Computed values

Crystal  Space group  Case  Method  Remark  Result
model Ru native oxide: disordered RuO2 overlayer on Ru(0001), 3.8 OH per nm²  -  reaction AcOH → OAc* + H* (by O-H scission; AcOH = acetic acid), 1.57 nm² supercell  optB88-vdW//r²SCAN+rVV10  r2SCAN+rVV10 missed its lab check on barriers; a lower path may exist; its electronic state is in doubt; one patch of a glass that a learned potential made; the saddle may be that of another motion  activation barrier from the adsorbed state 0.50 eV; E_TS − E(separated reactants) -0.86 eV
CH3CH2CH3 adsorbate on (021)-oriented C49 TiSi2 terminated by its Si plane (lattice constants a < c < b)  -  -  detailed balance with unit sticking on r²SCAN+rVV10//rev-vdW-DF2  the same calculation in rev-vdW-DF2 missed its lab check on binding energies  log10 of the desorption rate constant in s⁻¹ at 200 °C 12.4; log10 of the desorption rate constant in s⁻¹ at 300 °C 12.7; log10 of the desorption rate constant in s⁻¹ at 400 °C 12.9
wurtzite Ga0.67Sc0.33N(0001) sandwiched between short-circuited Mo-terminated MoN(0001) electrodes  -  8 cation planes thick, ordered alloy with zigzag chains of the rarer cation, NiAs-type MoN strained to fit the film, single domain, planes counted from the interface that the polarization points away from  r²SCAN+rVV10  not checked against measurements; an interface reacted  layer-resolved density of states at E_F for cation layer 7 0.011 per eV per cation; layer-resolved density of states at E_F for cation layer 8 0.063 per eV per cation
gas-phase dissociation GaMeBr2⁺ → GaBr2 + CH3⁺  -  -  ωB97M-V//ωB97X-D3(BJ)  not checked against measurements  fragmentation energy at 0 K 3.04 eV
the Rh adatom on Al-terminated CsCl-type RhAl(210)  -  ideal cut, lowest-energy termination  RPBE  the same calculation in r2SCAN missed its lab check on pure metals' adatoms; uses lower magnetic states in which it wasn't relaxed  migration energy E_m for motion along [001] 1.42 eV; diffusion activation energy Q = E_f + E_m along [001], stoichiometric crystal at 300 °C 1.85 eV
reaction Mo(CH2CHCH2)Cp(CO)2* → Mo(cyclo[CCHCHCHCH])(CH2CHCH2)(CO)2* + H* on Mo(111)  -  -  rev-vdW-DF2  this method puts whole depositions too far uphill  energy change of the surface reaction, each species adsorbed on its own -1.07 eV
indium gallium zinc oxide  No. 10  pair made of substitutional N on the O site and substitutional N on the O site, row-wise Ga/Zn order, charge q = +1, inversion symmetry only, near-C_2h geometry  HSE06 at r²SCAN's lattice  the defect has a further local mode, which wasn't calculated  nitrogen–nitrogen bond distance in the defect centre 1.393 Å
*IrCl2 + *H → *IrCl + *HCl on Ir(111)  -  -  optB88-vdW//rev-vdW-DF2  this method puts whole depositions too far uphill; a bond is so stretched that an adsorbate may be little more than its pieces  energy change of the surface reaction, each species adsorbed on its own 0.95 eV
gaseous HfI3  -  name: hafnium triiodide  CCSD(T)//ωB97X-D3(BJ)  not checked against measurements; probably a little low, as the bonds to iodine come out too short  EA (vertical) 1.39 eV
amorphous In-Zn oxide (In:Zn = 1:1)  -  In atom (bonded to 5 O; 2.85 Å from the defect) at interstitial H (charge +1; as a hydroxyl; nearest metals Zn at 2.3 Å, Zn at 2.5 Å, In at 2.7 Å, Zn at 2.7 Å and In at 2.9 Å)  HSE06 on r²SCAN geometries  such values missed their lab check, which had only other elements; a learned potential made the glass; includes a lasting rearrangement of the glass  C_Q(¹¹⁵In) -246 MHz
the gas-phase reaction SiH3CH2CHCH2 → CH3CHCH2 + SiH2  -  -  RPBE//PBE0-D3(BJ)  the same calculation in ωB97M-V missed its lab check on main-group barriers  ΔH‡ at 298 K for one step 244.2 kJ/mol
β-Si3N4(0001) surface with 6.0 NH2/nm² and 6.0 NH/nm²  -  reaction Hf-N-H* + Ti(NMe2)4 → Hf-N-Ti(NMe2)3* + HNMe2 (next cycle's ligand exchange; following N-H* + HfCl4 → N-HfCl3* + HCl and then N-HfCl3* + NH3 → N-HfCl2(NH2)* + HCl and then N-HfCl2(NH2)* + NH3 → N-HfCl(NH2)2* + HCl and then N-HfCl(NH2)2* + NH3 → N-Hf(NH2)3* + HCl; the grafted Hf is bonded to one N and two NH2 of the surface), 1.50 nm² surface cell  HSE06-D3(BJ)//r²SCAN+rVV10  r2SCAN+rVV10 missed its lab check on barriers  activation energy from the adsorbed state 0.71 eV; saddle-point energy relative to the separated reactants -0.11 eV; activation energy of the reverse reaction starting from the adsorbed products 0.83 eV; E_a,overall incl. desorption (largest energy increase from any state to a later one) 0.71 eV
SiF2CH3* → CH3* + SiF2* over Ni-terminated δ-Ni2Si (100) (b < a < c)  -  -  optB88-vdW//rev-vdW-DF2  the same calculation in rev-vdW-DF2 missed its lab check; no saddle was found on the path  maximum energy along the proposed reaction path, relative to the adsorbed reactant 0.55 eV
solution equilibrium I^- + [Fe(H2O)6]^3+ <=> [FeI(H2O)5]^2+ + H2O with water as the solvent  -  -  r²SCAN-D4/SMD//B3LYP-D4 with no outer waters  the same calculation in ωB97M-V/SMD missed its lab check; the method's mean absolute error on like measurements is 8.8 log units  log10 of the complex formation constant at 25 °C 10.6
peroxy linkage formed by self-trapped holes (charge state +2) in an amorphous oxide of In and Ga in the atomic ratio 3:1  -  mean across valence-band-edge sites  DD-PBE0  a learned potential made the glass; not checked against measurements, and a related check on crystals missed  E_c − ε(0/+2) 1.49 eV; ε(0/+2) − E_v 1.52 eV
cation-terminated In0.5Ga0.5As(001)/Al2O3 heterostructure  -  O atom (bonded to 3 Al at 1.80 to 2.04 Å and 1 In at 2.15 Å; 4.6 Å from the defect's centre; 1.4 Å into the amorphous Al2O3 from the interface) at an O vacancy (charge +2; 4.5 Å into the amorphous Al2O3 from the interface) in a stack  HSE06 ΔSCF  atoms' shifts narrowly missed their lab check; one small model of the interface; the alloy is an ordered stand-in  E_B − ⟨E_B⟩ for O 1s (average taken inside the amorphous Al2O3 without the defect) 0.79 eV
pair of neutral Rh and Lu atoms in vacuum  -  lowest electronic state found, relative to the separated-atom limit  scalar-relativistic MP2  not checked against measurements; less sure, as one determinant describes the pair poorly  interaction energy at a separation of 0.9 Å 352.3 eV; interaction energy at a separation of 1 Å 206.6 eV; interaction energy at a separation of 1.1 Å 122.2 eV; interaction energy at a separation of 1.2 Å 71.90 eV; interaction energy at a separation of 1.3 Å 41.20 eV; interaction energy at a separation of 1.4 Å 22.19 eV
elemental silicon  -  pair made of the C interstitial and the F interstitial, charge -1, Cs symmetry, local vibrational mode: the 2nd highest of 3 found about its light atoms  r²SCAN  further local modes may be missing  mode frequency (harmonic) 924 cm⁻¹; harmonic mode frequency ω (64-site supercell, Brillouin zone sampled at one point) 928 cm⁻¹; vibrational frequency in the harmonic approximation with the defect's C labelled as ¹³C rather than ¹²C 896 cm⁻¹; harmonic vibrational frequency with silicon-30 substituted for silicon-28 at a site 1.66 Å from the defect's fluorine atom 918 cm⁻¹
CH3CH(CH2)CH3 ligand loss, Al(CH3CH(CH2)CH3)(CH2CHCH2)* → Al(CH2CHCH2)* + CH3CH(CH2)CH3*, on the Al/Ir-terminated (110) face of IrAl  -  -  RPBE//rev-vdW-DF2  -  E_a from the adsorbed reactant 1.14 eV
an isolated pair of neutral Mg and P atoms  -  lowest electronic state found  scalar-relativistic r²SCAN  -  energy of the next electron configuration found above the lowest at 0.125 Å separation 0.69 eV; energy of the next electron configuration found above the lowest at 0.15 Å separation 0.02 eV; energy of the next electron configuration found above the lowest at 0.2 Å separation 0.39 eV; energy of the next electron configuration found above the lowest at 0.25 Å separation 0.42 eV; energy of the next electron configuration found above the lowest at 0.3 Å separation 0.56 eV; energy of the next electron configuration found above the lowest at 0.35 Å separation 0.09 eV
isolated iridium adatom on the (111) surface of copper subjected to 1.5% tensile biaxial strain  -  -  transition-state theory on PBEsol with r²SCAN+rVV10's prefactor  not checked against measurements; functionals disagree on its spin  jump rate per path along the easiest diffusion direction at 25 °C 4.9e+10 s⁻¹
initial complex formed between RhCl3 and SiH4 in the gas phase before the oxidative-addition step that yields RhH(SiH3)Cl3  -  S = 0  ωB97X-D3(BJ)  -  overall charge on the first reactant's atoms by Hirshfeld (stockholder) partitioning -0.07 e
AlZr  No. 63  antisite Al on the Zr sublattice  r²SCAN  -  relaxation volume in a 96-site supercell -6.3 Å3
wurtzite Al0.67Sc0.33N(0001) sandwiched between short-circuited W-terminated WN(0001) electrodes  -  8 cation planes thick, ordered alloy with zigzag chains of the rarer cation, NiAs-type WN strained to fit the film, abrupt single-domain model, planes counted from the interface that the polarization points away from  r²SCAN+rVV10  not checked against measurements  out-of-plane component of the cation–anion relative polar displacement for cation layer 1 0.59 Å; out-of-plane component of the cation–anion relative polar displacement for cation layer 2 0.52 Å; out-of-plane component of the cation–anion relative polar displacement for cation layer 3 0.53 Å; out-of-plane component of the cation–anion relative polar displacement for cation layer 4 0.54 Å; out-of-plane component of the cation–anion relative polar displacement for cation layer 5 0.53 Å; out-of-plane component of the cation–anion relative polar displacement for cation layer 6 0.53 Å